CaThN2 [I41/amd] by DFT-HSE06 => computed minimum direct energy gap 1.93 eV
Cu2Te3Zr [No. 12] by r²SCAN+rVV10 => formation enthalpy -0.60 eV/atom
MoSi2-type CuHf2 by DFT-r2SCAN => formation enthalpy -0.15 eV/atom
Hf2Al [I4/mcm] by DFT-r2SCAN => magnetic moment 0.00 μB per atom
Au2Ba3Si [No. 63] by the learned potential PET-MAD, at its own relaxed structure and not DFT's => mean atomic volume of the MLFF-optimized structure 33.32 A^3/atom, E_f (MLIP energies, MLIP-relaxed geometries) -0.668 eV/atom, energy relative to competing phases from a machine-learning potential at its own optimized geometries 70 meV per atom
BaSn [No. 63] by DFT-r2SCAN => computed electronic band gap 0.00 eV
F6GaTl [No. 148] by DFT-HSE06 => computed electronic band gap 4.75 eV
CsHSeSi [No. 11] by r²SCAN+rVV10 => atomic volume 27.2 A^3/atom
TiGeAs [P4/nmm], (001) surface by DFT-r2SCAN => surface energy σ 0.87 J/m^2
CoP2 [No. 58] by DFT-r2SCAN => magnetic moment 0.00 μB per atom
(010)-oriented GeIrPt surface [No. 62] by DFT-r2SCAN => surface energy σ 1.80 J/m^2
Bi2CaCeO6 [No. 10] by DFT-r2SCAN => computed electronic band gap 1.95 eV
FeMoO4Cl [P4/nmm] by r²SCAN+U+rVV10 => magnetic moment 0.00 μB per atom
ThUAl4 [F-43m], interstitial H by DFT-r2SCAN => single-atom hydrogen binding energy in the host -0.17 eV, volume occupied by a single inserted H atom 2.7 Å3, M_tot(host cell + one H atom) − M_tot(host cell) -0.61 μ_B
−3%-strained Si(111) with a mixed 2:1 H/F termination by VASP (HSE06) => E_ea 4.59 eV
Rh3Te8 [No. 148] by DFT-r2SCAN => magnetic moment 0.00 μB per atom
GaLaPt [No. 62] by DFT-r2SCAN => formation enthalpy -1.12 eV/atom
Na2O3Zr [No. 12] by r²SCAN+rVV10 => atomic volume 12.3 A^3/atom
ILa2Ni2 [No. 194] by r²SCAN+rVV10 => ρ 6.77 g/cm³, E_compound − E_competing phases -61 meV per atom, cohesion energy 4.72 eV/atom, D(E_F) 0.84 per eV per atom
(001)-oriented NRhSbTh surface [No. 129] by PET-MAD => MLIP molecular adsorption energy of N2 (MLIP-relaxed structures) -1.14 eV
GaSb:Be ([Be] = 10^20.54 cm⁻³, growth temperature 700 °C, anion share 0.92) by VASP (PBEsol) (remark: in holes, at the solubility limit) => log10 doping limit (cm⁻³) 20.53
AuCu4O10Sc5 [No. 166] by DFT-HSE06 => computed electronic band gap 3.16 eV
CsNaS2 [P63/mmc] by r²SCAN+rVV10 => computed electronic band gap 1.28 eV
Ca3In2O6 [No. 12] by DFT-r2SCAN => atomic volume 14.0 A^3/atom
Th4H3(NH2)N4 [P1] by DFT-HSE06 => computed electronic band gap 2.98 eV
CsNiAs [Pnma] by DFT-r2SCAN => atomic volume 30.7 A^3/atom
Mg4HgCl10 [R-3m] by r²SCAN+rVV10 => ρ 3.17 g/cm³, E_compound − E_competing phases 15 meV per atom, cohesion energy 3.35 eV/atom
CdO7P2Sr [No. 14] by DFT-r2SCAN => ρ 4.12 g/cm³, E_compound − E_competing phases -10 meV per atom, cohesion energy 5.27 eV/atom
ZnTe, doped with 10^18.3 cm⁻³ As, grown at 700 °C with anion share 0 by VASP (PBEsol) (remark: in holes, at the solubility limit) => log10 doping limit (cm⁻³) 20.19
La2Si12Th5 [No. 191] by r²SCAN+rVV10 => ρ 7.10 g/cm³, cohesion energy 5.78 eV/atom, D(E_F) 0.61 per eV per atom
scheelite-type CaF4Zn by DFT-HSE06 => computed minimum direct energy gap 7.75 eV
C8Cs3 [No. 166] by r²SCAN+rVV10 => ρ 2.50 g/cm³, E_compound − E_competing phases 21 meV per atom, cohesion energy 5.87 eV/atom, D(E_F) 0.41 per eV per atom